La6CSb2, slab model of the (111) surface, film thickness ~12 Å, plane indexed on the ordered lattice, Y replacing the outermost La atoms
functional: PBEsol
near-Fermi-level density of states (DOS, window half-width ≈ 0.2 eV): 1.140 states/eV per atom

GeC2Sn3Si2 (space group P1)
functional: r²SCAN
ΔE_mix vs. Cm Ge3Sn3Si2 and Cm C3Sn3Si2: 31.27 meV atom⁻¹

ZrIrCo4 (space group F-43m), neutral Co-on-Ir antisite, 24-atom cell
functional: vdW-DF
near-Fermi-level density of states (DOS, window half-width ≈ 0.4 eV): 1.339 states/eV per atom
spin polarisation in the vicinity of the Fermi level: -62.64 %
total spin moment per cell: 25.08 μB
highest spin moment of any atom: 1.657 μB

MgCd2Se2Te (space group P3m1), neutral antisite selenium on the tellurium sublattice (SeTe), 24 atoms per supercell, pure elements as reference
functional: HSE06
remark: doubtful: it includes the strain energy of another functional's geometry
energy of formation: -0.45 eV

Ga2TeS (space group C2/m), sheet, 2 layers
functional: r2SCAN+D3(BJ)
cleaving energy: 0.24 J/m²

V4CrMn (space group P4/mmm), (110) face, 8.1 Å slab
functional: r²SCAN
near-Fermi-level density of states (DOS, window half-width ≈ 0.2 eV): 0.983 states/eV per atom

BaPd2Al (space group R-3m), lead incorporated on the aluminum sublattice (PbAl), 1 out of 8
functional: HISS
near-Fermi-level density of states (DOS, window half-width ≈ 0.4 eV): 0.424 states/eV per atom

Zr5Ga4 (space group P6_3/mcm)
functional: r²SCAN
near-Fermi-level density of states (DOS, window half-width ≈ 0.4 eV): 0.842 states/eV per atom

TaNb2W3 (space group P4/mmm)
functional: r²SCAN
a-axis length: 3.226 angstrom
lattice constant c: 9.683 angstrom
ρ: 15.13 g cm⁻³
mean nearest-neighbor separation: 2.793 angstrom
separation of the closest pair of atoms: 2.792 angstrom

Zr2NbPd (space group P4/mmm), neutral antisite niobium on the palladium sublattice (NbPd), calculated in a cell of 32 atoms
functional: r²SCAN
near-Fermi-level density of states (DOS, window half-width ≈ 0.4 eV): 0.963 states/eV per atom

LaNiSb (space group P6_3/mmc), bismuth incorporated on the antimony sublattice (BiSb), 1 out of 8
functional: PBEsol
substitutional energy: 0.76 eV

La3NiSn (space group P6_3/mmc)
functional: PBEsol
bulk modulus: 48 GPa

In4GaAl2N7 (space group Cm), neutral In vacancy (site 4 of 4), 28-atom cell, from the pure elements
functional: SevenNet-l3i5 (machine-learned potential)
energy of formation: 6.02 eV

ordered GaSe0.625S0.375 (space group P3m1), zinc incorporated on the gallium sublattice (ZnGa) (site 2 of 8), 1 out of 24
functional: r2SCAN+rVV10
remark: doubtful
total spin moment per cell: 0.125 μB
highest spin moment of any atom: 0.014 μB

ordered FeSi0.5Ge0.5 (space group P4/mmm)
functional: RPA@r2SCAN
ΔE_mix vs. Pm-3m FeSi and Pm-3m FeGe: 22.48 meV atom⁻¹

TaVMoC2 (space group R3m), (11-20) face, 4.5 Å slab
functional: r²SCAN
near-Fermi-level density of states (DOS, window half-width ≈ 0.2 eV): 0.573 states/eV per atom

plutonium oxybromide (PuOBr) (space group P4/nmm), (100) face, 8.1 Å slab
functional: optPBE-vdW
remark: doubtful
near-Fermi-level density of states (DOS, window half-width ≈ 0.2 eV): 1.696 states/eV per atom
spin polarisation in the vicinity of the Fermi level: 100 %

TiNbAl6 (space group C2/m), (010) face, 9.5 Å slab
functional: PBEsol
near-Fermi-level density of states (DOS, window half-width ≈ 0.2 eV): 0.608 states/eV per atom

NbRh5In4 (space group P4/mmm), (101) face, 11.9 Å slab
functional: r²SCAN
γ_surf: 1.79 J/m²

BaFe2F8 (space group C2), neutral vacancy on the fluorine sublattice (VF) (site 2 of 4), calculated in a cell of 33 atoms
functional: PBEsol
average outward relaxation of the first-neighbor shell around the defect: 0.249 angstrom
largest atomic shift in the host crystal: 0.456 angstrom

YNi2In (space group R-3m)
functional: MACE-MPA-0 (machine-learned potential)
Voigt–Reuss–Hill shear modulus: 31.21 GPa
polycrystalline Young's modulus (Hill): 80.29 GPa
elastic stiffness constant C11: 153.6 GPa
elastic stiffness constant C12: 74.53 GPa
elastic stiffness constant C13: 46.83 GPa
elastic stiffness constant C33: 48.25 GPa

HgZn2S3 (space group P2_1), lithium incorporated on the mercury sublattice (LiHg), 1 out of 4
functional: BEEF-vdW
calculated widest band gap in the vicinity of the Fermi level: 1.447 eV
calculated occupied-unoccupied gap: 0.000 eV

Pt2AuCu9 (space group P4/mmm), neutral vacancy on the copper sublattice (VCu) (site 1 of 4), 48 atoms per supercell, pure elements as reference
functional: HSE06
remark: doubtful: it includes the strain energy of another functional's geometry
energy of formation: 0.86 eV

Fe5Pt4Ni (space group Pmmm), (110) surface, 6.5 Å film
functional: PBEsol
mean nearest-neighbor separation: 2.544 angstrom
vertical distance between the film's topmost and bottommost nuclei: 4.317 angstrom
separation of the closest pair of atoms: 2.433 angstrom